DFT results

| Formula | Symmetry | Case | measured | Method | Remark | Result |
|---|---|---|---|---|---|---|
| Cd3Zn2S3Se2 | R3m | (11-20) slab, t_film = 4.1 Å | - | GGA-PBEsol | - | E_surf 0.34 J/m² |
| HfTa4C5 | R-3m | neutral hafnium vacancy defect, 40-atom supercell | - | GGA-PBEsol | - | DOS within ~0.4 eV of EF 0.286 states/eV per atom |
| BiSbSe2Te | - | nanosheet | - | GGA-PBEsol | - | IP 5.61 eV |
| TaW2 | Fmmm | neutral tungsten vacancy defect, 36-atom supercell under -1.2% (001) biaxial strain ({110} of the parent cubic lattice) | - | r2SCAN meta-GGA | - | DOS within ~0.4 eV of EF 0.560 states/eV per atom |
| hcp Zn | P63/mmc | (10-10) surface, 6.8 Å film | Zn (P63/mmc): mean surface energy = 0.83 J/m² (solid-vapor, at the melting point) | LDA (VWN) | doubtful: it includes the strain energy of another functional's geometry | E_surf 0.97 J/m² |
| wurtzite ZnS | P63mc | (10-10) slab, t_film = 13.1 Å | ZnS (phase not stated): ionisation energy = 7.5 eV (photothreshold) | HSE06@PBE | - | IP 6.79 eV |
| TiTaSi4 | C2 | substitutional zirconium on the titanium site, 1 out of 5 | - | PET-MAD-S 1.6 (machine-learned potential) | - | energy of substitution -0.03 eV |
| Al4Ga2Te3Se3 | - | sheet | - | DFT-LDA | doubtful | IP 5.55 eV |
| hexagonal TaSi2 | - | (0001) slab, t_film = 8.8 Å | TaSi2 (P6222): work function = 4.71 eV (298 K) | r2SCAN meta-GGA | - | work function 4.20 eV |
| NbW2MoS8 | P-6m2 | substitutional phosphorus on the sulfur site (site 1 of 4), 1 out of 24 | - | GFN1-xTB (tight binding) | - | DOS within ~0.4 eV of EF 0.363 states/eV per atom |
| YCuAsP | P4/nmm | substitutional zirconium on the yttrium site, 1 out of 8 | - | r2SCAN meta-GGA | - | length of lattice vector a 3.803 Å; lattice constant c 9.685 Å; average distance from the dopant site to its 12 nearest neighbors 2.971 Å; ΔV_atom/V_atom -1.398 % |
| hexagonal VSi2 | - | (0001) slab, t_film = 10.5 Å | - | CHGNet 0.3.0 (machine-learned potential) | - | E_surf 0.83 J/m² |